DFT results

Co2SSb2O (space group Pm, monoclinic), +1.5% biaxial strain in the (010) plane | DFT (PBE) | cell volume per atom 16.3 Å3/atom